Computed values

Within DFT (r2SCAN), triclinic Na2PdIrF8 (P-1, triclinic) is found to have an E_form of -2.08 eV per atom.
Within DFT (r2SCAN), rhombohedral CaY3Rh8 (R3m, rhombohedral) is found to have an E_form of -0.70 eV per atom.
Within DFT (r2SCAN), monoclinic Fr2(NH3)H2 (Cm, monoclinic) is found to have an E_form of -0.25 eV per atom.
Within DFT (r2SCAN), Zr8NbBi2 (C2/m) is found to have an E_form of -0.15 eV per atom.
Within DFT (r2SCAN), monoclinic Pt8Cu2Au (C2/m, monoclinic) is found to have an E_form of -0.05 eV per atom.
tetragonal La2Pd3ZnP4 (P-4m2, tetragonal) was studied in DFT (r2SCAN), where its E_form equals -0.99 eV per atom.
tetragonal La6Co13Tl (I4/mcm, tetragonal) was studied in DFT (r2SCAN), where its E_form equals -0.08 eV per atom.
Within r2SCAN+rVV10, tetragonal Ac2ONBr (I-4m2, tetragonal) is found to have an E_form of -2.54 eV per atom.
monoclinic LaAg9Zn3 (C2/m, monoclinic) was studied in DFT (r2SCAN), where its E_form equals -0.14 eV per atom.
Within DFT (r2SCAN), SrNi2Si3 (Cmcm) is found to have an E_form of -0.49 eV per atom.
Within DFT (r2SCAN), orthorhombic BaSrCa3 (Cmcm, orthorhombic) is found to have an E_form of 0.02 eV per atom.
monoclinic Mg(HSO4)2 (P2_1/c, monoclinic) was studied in DFT (r2SCAN), where its E_form equals -1.65 eV per atom.
Within DFT (r2SCAN), hexagonal YbCu2 (P6_3/mmc, hexagonal) is found to have an E_form of -0.21 eV per atom.
Within DFT (r2SCAN), tetragonal VGaAl2 (I4/mmm, tetragonal) is found to have an E_form of -0.31 eV per atom.
Y4Ga2Te (I-42d) was studied in DFT (r2SCAN), where its E_form equals -0.88 eV per atom.
orthorhombic Tl5PSe4Cl2 (Amm2, orthorhombic) was studied in r2SCAN+rVV10, where its E_form equals -0.63 eV per atom.